{"compound": "Al2 Ca1 N4 Si1", "space_group": "Pmn2_1", "method": "r2SCAN + spin-orbit coupling", "valence-band spin splitting Δ_v [meV]": 0.00, "energy separation of the spin-split conduction bands [meV]": 0.00}